Simulation summary

Q: What does PBEsol give for the band of the antisymmetric stretch of H bonded to B and Si (mixed with the symmetric stretch of H bonded to B and Si; one mode per cell) at the reacting site after the step B2H6(g) → BH3* + BH3(g) (at the two atoms of one dimer (bare Si and bare Ge)) on (001) face of silicon (2×1 structure, rest of the surface covered with H) (2.4 nm² cell) (remark: the product may have lower forms)?
A: The ν̃_harm is 1450 cm-1.

Task: estimate the rev-vdW-DF2 result for the band of the twist of SiH2 bonded to two Si (mixed with the wag of SiH2 bonded to two Si; one mode per cell) at the reacting site after the step Si2H6(g) → Si2H5* + H* (at the two atoms of one dimer (bare Si and bare Si)) on clean Si0.75Ge0.25(001)-2×1 (2.4 nm² cell) (remark: the product may have lower forms).
Answer: ν̃_harm 632 cm-1

Task: estimate the r2SCAN result for N on O's site next to interstitial H in monoclinic HfO2 (space group P21/c) (charge +2, at a 3-fold site of O, C1 symmetry, local vibrational mode: the highest of 3, mainly a stretch of N-H).
Answer: ν_harm 3402 cm-1, harmonic frequency with the defect's H replaced by D 2485 cm-1 and harmonic LVM frequency (defect nitrogen as ¹⁵N instead of ¹⁴N) 3394 cm-1

Task: estimate the rev-vdW-DF2 result for the band of the N-H stretch of weakly hydrogen-bonded NH bonded to two Si (one mode per cell) at the reacting site after the step N-H* + SiH2I2 → N-SiH2I* + HI on β-Si3N4(0001) with NH2 and NH coverages of 6.0 and 6.0 nm⁻² (1.5 nm² cell) (remark: such values missed their lab check in r2SCAN+rVV10; the product may have lower forms).
Answer: ν̃_harm 3355 cm-1

Q: What does rev-vdW-DF2 give for the band of the N-H stretch of NH bonded to N and two Ru (one mode per cell) at the reacting site after the step N2H4 → NHNH2* + H* (N2H4 dissociates at a bond to H) on bare Ru(0001) surface (1.0 nm² cell) (remark: such values missed their lab check in r2SCAN+rVV10; the product may have lower forms)?
A: The ν̃_harm is 3294 cm-1.

Q: What does rev-vdW-DF2 give for the band of the antisymmetric N-C stretch of CH3 bonded to N (mixed with the skeletal bend at Si bonded to C, two N and O; rock of CH3 bonded to N; one mode per cell) at the reacting site after the step O-H* + SiMe2(NMe2)2 → O-SiMe(NMe2)2* + CH4 on a-SiO2 (4.1 OH/nm²) (1.5 nm² cell) (remark: such values missed their lab check in r2SCAN+rVV10; one small patch, and a learned potential made the glass; the product may have lower forms)?
A: The ν̃_harm is 1173 cm-1.

Task: estimate the PBEsol at r2SCAN's lattice result for Sc on Si's site next to interstitial C in 4H-SiC (space group P63mc) (4H polytype, charge -1, Cs symmetry, local vibrational mode: the highest of 3, mainly a stretch of C-C).
Answer: ν_harm 1473 cm-1

Q: What does HSE06 at r2SCAN's lattice give for a hydrogen interstitial next to hafnium substituting for aluminum (H_i–Hf_Al) in sapphire (Al2O3) (charge -2, C1 symmetry, local vibrational mode: the 3rd highest of 3, a bend or wag of H across its bonds to Al and Hf)?
A: The ν_harm is 1111 cm-1.

Q: What does HSE06 at r2SCAN's lattice give for phosphorus substituting for nitrogen (PN) in hexagonal GaN (charge 0, C3v symmetry, local vibrational mode: the 2nd highest of 2, degenerate, in a phonon gap) (remark: its lab check passed, but had no case like this)?
A: The ν_harm is 478 cm-1.

Task: estimate the rev-vdW-DF2 result for the band of the antisymmetric C-H stretch of CH3 bonded to Si (the higher in wavenumber of 2 such; 2 modes per cell) at the reacting site after the step SiMe3(NMe2) → SiMe3* + NMe2* on bare AlN(10-10) (0.9 nm² cell) (remark: the product may have lower forms).
Answer: intensity-weighted band center in the harmonic approximation 3060 cm-1

Task: estimate the RPBE at r2SCAN's lattice result for a hydrogen interstitial next to titanium substituting for hafnium (H_i–Ti_Hf) in HfSiO4 (space group I41/amd) (charge +1, C1 symmetry, local vibrational mode: the highest of 4, mainly a stretch of O-H).
Answer: ν_harm 3239 cm-1

Task: estimate the HSE06 at r2SCAN's lattice result for an oxygen vacancy next to nitrogen on the oxygen site (VO–NO) in sinoite (Si2N2O) (charge -1, Cs symmetry, local vibrational mode: the highest of 2, an asymmetric Si-N-Si stretch) (remark: its lab check passed, but had no case like this; the structure may be metastable in r2SCAN).
Answer: ν_harm 1311 cm-1

Q: What does r2SCAN give for a vacancy of O next to interstitial H in rhombohedral LaAlO3 (space group R-3c) (charge +1, C2 symmetry, local vibrational mode: the 2nd highest of 3) (remark: the H fills the vacancy)?
A: The ν_harm is 1008 cm-1 and the vibrational wavenumber in the harmonic approximation using a cell with 80 sites and a single k point is 1008 cm-1.

Q: What does PBEsol give for the band of the Zr-F stretch of F bonded to Zr (6 modes per cell) on fluorinated monoclinic ZrO2(-111), with 18.0 F per nm² (1.3 nm² cell) (remark: such values missed their lab check in r2SCAN+rVV10)?
A: The intensity-weighted band center in the harmonic approximation is 650 cm-1.

Q: What does ωB97X-D3(BJ) give for gaseous SO3 (name: sulfur trioxide)?
A: The harmonic vibrational wavenumber (mode 1 of 6, in increasing order) is 518 cm-1, the harmonic vibrational wavenumber (mode 2 of 6, in increasing order) is 540 cm-1, the harmonic vibrational wavenumber (mode 3 of 6, in increasing order) is 540 cm-1, the harmonic vibrational wavenumber (mode 4 of 6, in increasing order) is 1126 cm-1, the harmonic vibrational wavenumber (mode 5 of 6, in increasing order) is 1452 cm-1 and the harmonic vibrational wavenumber (mode 6 of 6, in increasing order) is 1452 cm-1.

Q: What does r2SCAN give for a hydrogen interstitial next to beryllium substituting for indium (H_i–Be_In) in cubic InP (space group F-43m) (charge 0, C3v symmetry, local vibrational mode: the 6th highest of 7 found about its light atoms, 2-fold degenerate, in a phonon gap) (remark: its lab check passed, but had no case like this; further local modes may be missing)?
A: The ν_harm is 230 cm-1.